Q: What does ωB97M-V/SMD//B3LYP-D4 with no outer waters give for the [Cr(NO3)(H2O)5]2+ cation in aqueous media (octahedral, quartet, ligand bound by 1 O; ligand, in any protonation state: nitrate)?
A: The WBI between Cr and the ligand's donor O is 0.42, the lowest Cr–O(H2O) WBI is 0.34 and the greatest Cr–Ow Wiberg index among the water ligands is 0.38.